Simulation summary

## clean (0001) surface of β-Si₃N₄, surface N atom (bonded to 2 Si, and to Si of the adsorbate; 0.2 Å below the adsorbate-free surface's top heavy atom; N-Si 1.76 Å, N-adsorbate Si 1.70 Å) beside reacted Si2H6 (split into SiH2 (on N and Si), H (on Si) and SiH3 (on N and Si)), coverage 0.67 per nm²
r2SCAN ΔSCF on r2SCAN+rVV10 geometries results
remark: its lab check passed, but had no case like this; the surface is metastable, as it has a lower form; other products may be lower
N 1s BE (vs. E_vac of the adsorbate-free surface, one-point calibration to experiment): 403.57 eV
binding energy offset of the nitrogen 1s photoemission peak from the substrate's own peak: 0.93 eV
initial-state contribution to the substrate-referenced nitrogen 1s binding-energy shift: 0.90 eV
N 1s core-level shift from the substrate line (final-state part only): 0.03 eV